DFT results

compound; space group; system; theory; remark; result
TeSe5; C2; -; r²SCAN+rVV10; -; "phonon cut-off frequency ν_max 243 1/cm; phonon band center 123 1/cm; Debye temp. (from avg. phonon frequency) 236 K; widest gap in the phonon density of states 25 1/cm; zero-point vibrational energy 22.9 meV per atom; c_V(298 K) 0.276 J/g·K"
BaAg2Hg2O4; P4/nbm; -; r2SCAN meta-GGA; without LO-TO splitting; highest Γ-point phonon frequency 575 1/cm
CuAu-I-type platinum manganese; -; -; r2SCAN meta-GGA; -; "combined compliance S11 + S12 (0 K) 4.46 1/TPa; s13(0 K) -2.37 1/TPa; s33(0 K) 6.23 1/TPa"
Sr2MgSb2; Cmc21; at 300 K; r²SCAN+rVV10; -; "wavenumber below which vibrational modes carry 50% of the heat current 37 1/cm; wavenumber below which vibrational modes carry 90% of the heat current 90 1/cm"